DFT results

When ScInNb2O8 [P2, no. 3] (sheared by +1.5% between the [001] and [010] axes) is calculated with MACE-MPA-0 (machine-learned potential), the energy relative to the unstrained cell is 0.525 meV/atom and the shear stress is 0.905 GPa. We ran DFT-PBE on face-centered tetragonal indium metal (biaxial ε∥ = +1.2%, (001) plane) (remark: doubtful) and found that its energy relative to the unstrained cell is 0.822 meV/atom. We ran PET-OMAD-S+D3(BJ) (machine-learned potential) on Mo4S7Se [Pm, no. 6] (+2.25% axial strain in the [010] direction) and found that its energy relative to the unstrained cell is 5.341 meV/atom and its uniaxial stress, positive in tension is 4.594 GPa. When MgZnSn2O6 [Pm, no. 6] (+1.5% axial strain in the [010] direction) is calculated with rigid-ion Morse (force field), the energy relative to the unstrained cell is 0.797 meV/atom and the uniaxial stress, positive in tension is 1.489 GPa. We ran SevenNet-l3i5 (machine-learned potential) on ZnGaPS [R3m, no. 160] (biaxial ε∥ = -1%, (0001) plane) and found that its energy relative to the unstrained cell is 1.796 meV/atom and its mean in-plane stress, positive in tension is -1.418 GPa. When Fe2CoNi [Pmma, no. 51] (biaxial ε∥ = +2%, (010) plane) is calculated with MEAM (force field) (remark: doubtful: it relaxed to a cell whose proportions differ from the given one's by over 8%), the energy relative to the unstrained cell is 6.855 meV/atom and the mean in-plane stress, positive in tension is 4.303 GPa. When Sn3SiGe2 [Imm2, no. 44] (biaxial ε∥ = -1%, (001) plane) is calculated with DFT-PBE, the energy relative to the unstrained cell is 1.538 meV/atom and the mean in-plane stress, positive in tension is -0.840 GPa. We ran DFT-PBE on Al2NP [P3m1, no. 156] (biaxial ε∥ = -0.75%, (0001) plane) and found that its energy relative to the unstrained cell is 1.376 meV/atom and its mean in-plane stress, positive in tension is -1.770 GPa.